Calculated properties

According to PBEsol, the band of the O-H stretch of OH bonded to Ge (one mode per cell) at the reacting site after the step H2O(g) → OH* + H* (at the two atoms of one dimer (bare Ge and bare Ge)) on otherwise H-covered Si(001)-2×1 (2.4 nm² cell) (remark: not checked against measurements; the product may have lower forms) has an infrared intensity (per cell, field normal to the surface) of 16 km/mol.